Computed values

## hydroxylated (101) face of α-cristobalite SiO$_2$ with 4.9 OH nm⁻² present as single silanols, band of the Si-O stretch of OH bonded to Si (mixed with the bend of OH bonded to Si; motion of the slab's own bonds; 5 modes per cell) at the reacting site before the step O-H* + Hf(NEtMe)4 → O-Hf(NEtMe)3* + HNEtMe, cell area 1.6 nm²
r2SCAN+rVV10 results
remark: not checked against measurements
infrared intensity I$_⊥$ (per cell, field perpendicular to the surface plane): 370 km/mol

## OH/H-terminated AlN(10$\bar{1}$0) (one OH on each top-layer Al, one H on each top-layer N), B atom (bonded to 3 Cl, and to O of the surface) of intact adsorbed BCl3, areal coverage of 1.08 per square nanometer
r2SCAN on r2SCAN+rVV10 geometries results
remark: the surface is metastable, as it has a lower form; a bond of the surface opens
initial-state Bader charge of B (no core hole): 2.14 e
Bader charge on core-ionised B, counting the hole's positive charge: 1.11 e
number of electrons gained by the adsorbate on core-hole formation from Bader analysis, which overestimates the charge transfer: 0.41